compound	system	functional	remark	¹⁷O quadrupole coupling constant (C_Q) [MHz]
InGaZnO4 with an amorphous structure	O atom (bonded to 2 In and 1 Ga; to 2 In, 1 Ga and 1 Zn without the defect; 2.03 Å from the defect) at an O vacancy (charge +2; the missing O was bonded to 3 In and 1 Ga; nearest metals Ga at 2.2 Å, In at 2.2 Å, In at 2.3 Å, In at 2.6 Å and Ga at 3.4 Å)	HSE06 on r2SCAN geometries	such values missed their lab check; a learned potential made the glass	6.62